According to r2SCAN meta-GGA, the (0001) surface of 6H-Ir<sub>2</sub>YBa<sub>3</sub>O<sub>9</sub> (terminated by a half layer of Y over BaO<sub>3</sub>) has a work function Φ of 1.8 eV.

According to r2SCAN meta-GGA, the (0001) surface of BaMg2FeH8 [P-3m1] (ending in H over Ba and, on the other side, ending in 3 H over Mg) has an avg. surface energy γ<sub>s</sub> of 0.58 J/m^2 and a mean tensile surface stress averaged over in-plane directions of 0.8 N/m.

According to r2SCAN meta-GGA, a neutral Ni vacancy in Ni2GeSi [Pmn21] (site 2a at 0 0.23 0, Ni-rich) has an unrelaxed defect formation energy of 1.87 eV and a Δμ<sub>tot</sub> of 0.0 μB.

At the r²SCAN+U level, SrV<sub>2</sub>P<sub>4</sub>O<sub>14</sub> [P-1, triclinic] shows a ΔH<sub>f</sub> of -2.7 eV atom⁻¹.

At the r2SCAN meta-GGA level, the (101) surface of NiDySb<sub>2</sub> [P4/nmm, tetragonal] (terminated by Sb over NiSb) shows a work function Φ of 4.5 eV.

At the HSE06 hybrid DFT level, the (101) surface of CaCu2O4 [I41/a] (ending in half a plane of Cu over Ca, from the bulk band edges) shows a CBM depth below vacuum of 3.9 eV.

At the r2SCAN meta-GGA level, a substitutionally disordered alloy of Gd<sub>x</sub>Y<sub>1−x</sub>NbO<sub>4</sub> (x = 0.75) [C2/c, monoclinic] shows a mean magnitude of m<sub>s</sub>(Gd) inside atomic spheres of 6.88 μB.

According to HSE06 hybrid DFT, diffusion of interstitial Zn in θ-Al<sub>2</sub>O<sub>3</sub> (neutral) (remark: this method missed its lab check) has a ΔE<sub>m</sub> ([0 1 0] direction) of 0.43 eV.

At the r2SCAN meta-GGA level, the (001) surface of NbRh [P4/mmm] (ending in half a plane of Rh over Nb) shows a work function Φ of 4.3 eV.

At the RPA+ on r²SCAN's orbitals level, diffusion of interstitial B in monoclinic ZrO<sub>2</sub> (+3 charge state) (remark: this method missed its lab check) shows a ΔE<sub>m</sub> ([0 0 1] direction) of 0.59 eV.

According to HSE06 hybrid DFT, the (11-20) face of Cu1 Ho3 S7 Si1 [#173] (Ho termination above HoS, from the bulk band edges) (remark: 4f levels left out) has an ionization potential of 5.0 eV.

According to r2SCAN meta-GGA, the (0001) surface of ilmenite NbLiO<sub>3</sub> (terminated by Li over 3 O) has a scalar surface stress ½ Tr f (positive if tensile) of -0.8 N/m.

According to HSE06 hybrid DFT, the (110) surface of Al<sub>2</sub>Cu<sub>2</sub>SeS<sub>3</sub> [C2, monoclinic] (terminated by S over Al, from the bulk band edges) has a CBM depth below vacuum of 3.3 eV.

At the r2SCAN meta-GGA level, the (101) surface of CrMo<sub>4</sub>Si<sub>3</sub> [I4/mcm, tetragonal] (terminated by Mo over Si) shows a work function Φ of 4.4 eV.

According to r²SCAN+rVV10, the (001) surface of C10H8CoN2S2 [C2/c] (ending in H (out of CHS) over H, C, CS (out of CHS) and C) has a Co magnetic moment (topmost sites, within atomic spheres) of 2.27 μB.

According to r2SCAN meta-GGA, the (110) surface of CdMg<sub>3</sub>O<sub>4</sub> [Pmn2<sub>1</sub>, orthorhombic] (terminated by CdO over MgO) has a theoretical band gap at the surface of 2.42 eV.

At the r2SCAN meta-GGA level, the (001) surface of Al<sub>23</sub>Ni<sub>6</sub>Ce<sub>4</sub> [C2/m, monoclinic] (terminated by 2 Al over Al) shows a Ce magnetic moment (topmost sites, within atomic spheres) of 0.70 μB.

According to r²SCAN with HSE06 band edges, Ni incorporated on the Si sublattice in 3C-SiC has a spectral width of the emission at T = 300 K (e⁻ capture, initial q = +1) of 0.36 eV.

According to r2SCAN meta-GGA, Ir<sub>3</sub>Si<sub>5</sub> [P2<sub>1</sub>/c, monoclinic] has a theoretical min. direct gap of 1.12 eV and a theoretical E<sub>g</sub>^SOC of 1.03 eV. When Ir3Si5 (P21/c) is measured, the band gap is 1.2 eV (monoclinic, 300 K, indirect).

At the HSE06 hybrid DFT level, MnPb<sub>2</sub>I<sub>6</sub> [P-31m, trigonal] shows a theoretical monolayer band gap of 3.38 eV.

According to r2SCAN meta-GGA, the (001) surface of CuYSb<sub>2</sub> [P4/nmm, tetragonal] (terminated by a half layer of Sb over Y) has a scalar surface stress ½ Tr f (positive if tensile) of 0.3 N/m.

At the r2SCAN meta-GGA level, the (001) surface of scheelite-type ReNaO<sub>4</sub> (terminated by 2 O over NaRe, from the bulk band edges) shows a CBM depth below vacuum of 4.3 eV.

At the r2SCAN meta-GGA level, the (001) surface of CrMnCuO<sub>4</sub> [Imma, orthorhombic] (terminated by Cu over Mn<sub>2</sub>O<sub>4</sub>, from the bulk band edges) shows a CBM depth below vacuum of 4.1 eV.

At the r²SCAN+rVV10 with HSE06 band edges level, O on S's site in 1T-PtS2 [P-3m1] (in the growth that favours it most) shows a formation energy in the 0 charge state with the Fermi level at the valence band maximum of 1.26 eV, a formation energy in the -1 charge state with the Fermi level at the valence band maximum of 2.67 eV and a formation energy in the -2 charge state with the Fermi level at the valence band maximum of 4.27 eV.